Computed values

Compound	Space group	System	Method	Remark	Result
Au2Cu3In(10-10) surface	P-62m, No. 189	12.7 Å slab	optPBE-vdW	doubtful: it includes the strain energy of another functional's geometry	surface energy γ 0.89 J/m^2
Sr2Zn2As3	C2/m	Ag substituting for Zn (site 1 of 2), 1 in 12	hybrid DFT (HSE06)	-	calculated maximum gap around the Fermi energy 0.597 eV; calculated energy gap between occupied and unoccupied states 0.000 eV